Simulation summary

Task: estimate the MACE-MPA-0 (machine-learned potential) result for CsNa2Bi [Pmmn].
Answer: energy of formation -0.4 eV per atom